First-principles data

At the r²SCAN level, CoNi5 in Cmmm (on the lattice of CoCu5) shows a mean NN distance of 2.506 Å and a mean Ni-site bond distance (CN = 12) of 2.536 Å.

According to HSE06, Sc₄InAl in P6̄m2 (+4.5% shear strain between [0001] and [1-100]) has a lowest q = 0 optical phonon frequency ν_opt (minus sign if imaginary) of 81.93 cm-1.

According to r²SCAN, MgCdSi₂P₄ in I4̄ has an effective mass of electrons of 0.39 m₀.

According to TM, Pt₂PdGa in P4/mmm has an electronic DOS in a window of about ±0.2 eV centered on the Fermi energy of 0.504 states/eV per atom and a mean carrier speed at the Fermi energy of 6.473 10⁵ m/s.

According to SevenNet-0 (machine-learned potential), La6P4SeS in C2/m has a transverse wave speed cT in a polycrystalline solid of 2.363 km s⁻¹ and a Debye temperature from elastic wave velocities of 260.5 K.

According to PET-MAD-S 1.6 (machine-learned potential), GaAl₂NAs₂ in Cm has a volume per atom of 19 Å³ per atom.

At the HSE06+D3(BJ) level, AlSeF in C2/m shows an E_f of -2.0 eV per atom.

According to GGA-PBEsol, Ba₂Ca₂Ag₄AsP₃ in Cm has a volume per atom of 23 Å³ per atom.